Computed values

Calculations on ordered AlP0.5As0.5 (space group No. 156) with DFT (PBEsol) yield a reciprocal of the direction-averaged inverse hole effective mass of 0.328 mₑ.

With r2SCAN+D4, we obtain for 6H-silicon carbide (space group No. 186) (-2.4% isotropic strain within the (11-20) plane) a reciprocal of the direction-averaged inverse hole effective mass of 0.563 mₑ. Experimentally, SiC (6H, P63mc) has a hole mass of 1 m_e (p-type, Hall measurements).

Calculations on ordered In0.625Ga0.375Se0.625S0.375 (space group No. 6) with PBE+D3 yield a reciprocal of the direction-averaged inverse hole effective mass of 0.170 mₑ.

With RPBE, we obtain for BaSrHf2O6 (space group P4/mmm) (+1% uniaxial strain along [110]) (remark: doubtful) a reciprocal of the direction-averaged inverse hole effective mass of 1.312 mₑ.

Calculations on Al2CaHfO6 (space group No. 155) with DFT-LDA yield a reciprocal of the direction-averaged inverse hole effective mass of 0.913 mₑ.

With r2SCAN meta-GGA, we obtain for ordered CdSn0.5Ge0.5O3 (space group No. 146) (+1% isotropic strain within the (0001) plane) a reciprocal of the direction-averaged inverse hole effective mass of 2.244 mₑ.

With DFT (PBEsol), we obtain for AsCl2CsSr2 (space group No. 187) a reciprocal of the direction-averaged inverse hole effective mass of 0.672 mₑ, a Hill-averaged shear modulus G_H of 13.12 GPa, a modulus of elasticity (Hill average) of 33.70 GPa, a C11 of 45.31 GPa and a C12 of 21.65 GPa.

With r2SCAN+D4, we obtain for Al2SeS (space group P-6m2) (+1.5% biaxial strain in the (0001) plane) a reciprocal of the direction-averaged inverse hole effective mass of 0.531 mₑ.

Calculations on ordered Zr0.5Ti0.5O2 (space group No. 65) (+0.5% isotropic strain within the (001) plane) with vdW-DF-C09 yield a reciprocal of the direction-averaged inverse hole effective mass of 1.970 mₑ.

With r2SCAN meta-GGA, we obtain for Ge3Si2Sn (space group No. 9) (-0.75% isotropic strain within the (001) plane) a reciprocal of the direction-averaged inverse hole effective mass of 0.125 mₑ, an E_strain of 1.637 meV/atom and a mean in-plane stress σ_∥ (positive = tensile) of -1.383 GPa.

Calculations on AgLiNb2O6 (space group No. 146) with WC yield a reciprocal of the direction-averaged inverse hole effective mass of 2.223 mₑ.

With DFT (PBEsol), we obtain for ordered Ga0.5Al0.5P (space group No. 8) a reciprocal of the direction-averaged inverse hole effective mass of 0.275 mₑ.

With DFT (PBEsol), we obtain for 2H delafossite copper indium oxide (remark: doubtful) a reciprocal of the direction-averaged inverse hole effective mass of 2.586 mₑ.

Calculations on ordered Ba0.5Sr0.5ZrO3 (space group No. 25) with r2SCAN meta-GGA (remark: doubtful) yield a reciprocal of the direction-averaged inverse hole effective mass of 1.398 mₑ.

Calculations on yttrium niobate (space group No. 65) (P = 3 GPa) with LAK yield a reciprocal of the direction-averaged inverse hole effective mass of 2.242 mₑ.

Calculations on cubic barium fluoride with rev-vdW-DF2 (remark: doubtful) yield a reciprocal of the direction-averaged inverse hole effective mass of 3.768 mₑ.

Calculations on ordered NaTa0.5Nb0.5O3 (space group No. 146) (-0.5% uniaxial strain parallel to [0001]) with DFT (PBEsol) (remark: doubtful) yield a reciprocal of the direction-averaged inverse hole effective mass of 3.256 mₑ.

Calculations on Sb3ScSe3Te3 (space group No. 8) with PBE+D3(BJ) (remark: doubtful) yield a reciprocal of the direction-averaged inverse hole effective mass of 0.290 mₑ.

With DFT (PBEsol), we obtain for ordered AgTa0.5Nb0.5O3 (space group No. 148) a reciprocal of the direction-averaged inverse hole effective mass of 1.831 mₑ.

Calculations on cesium strontium iodide (space group No. 8) with WC (remark: doubtful) yield a reciprocal of the direction-averaged inverse hole effective mass of 1.333 mₑ.

With rev-vdW-DF2, we obtain for GeZnO2 (space group P4mm) (remark: doubtful) a reciprocal of the direction-averaged inverse hole effective mass of 1.245 mₑ.

Calculations on ordered SrHf0.5Zr0.5O3 (space group No. 123) (constrained to the Ba2HfZrO6 lattice) with revPBE (remark: doubtful) yield a reciprocal of the direction-averaged inverse hole effective mass of 1.321 mₑ.

With DFT (PBE), we obtain for ordered Mg0.5Cd0.25Zn0.25O (space group No. 99) a reciprocal of the direction-averaged inverse hole effective mass of 0.727 mₑ, a Hill-averaged shear modulus G_H of 51.15 GPa, a modulus of elasticity (Hill average) of 135.1 GPa, a C11 of 258.6 GPa, a C12 of 76.25 GPa and a C13 of 111.8 GPa.

With r2SCAN meta-GGA, we obtain for copper(I) vanadate (space group No. 121) a reciprocal of the direction-averaged inverse hole effective mass of 1.855 mₑ.